DFT results

[PBEsol] Ag₂MgGeSe₄ [#82]: bulk modulus = 54 GPa
[PBEsol] Ga₄Pd₄La₃ [#71]: bulk modulus = 90 GPa
[SevenNet-0 (machine-learned potential)] Ni₃CoZr₄Ge₄ [#121]: bulk modulus = 147 GPa
[HSE06] Y₄Po₃Te [#221]: bulk modulus = 60 GPa